At the DFT-r2SCAN level, the recoil ejection of MoO2 from the surface of MoS₂ monolayer with S partially exchanged for O (2.9 × 10¹⁴ cm⁻²) (whole-group outward normal kick of MoO₂ (shared ligands counted), surface bonds 4 Mo-S + 4 O-Mo, Mo depth 1.66 Å below the highest atom, 1.40 nm² cell at 0 K) shows a mean length of its Mo-S bonds to the surface (before the kick) of 2.41 Å, a mean length of its O-Mo bonds to the surface (before the kick) of 2.08 Å, a mean Mo-O bond length within the group (before the kick) of 2.09 Å, a total Bader charge of the group (before the kick) of -0.51 e, a Bader charge of the kicked Mo (before the kick) of 1.37 e and a mean Bader charge of the Mo bonded to it (before the kick) of 1.25 e.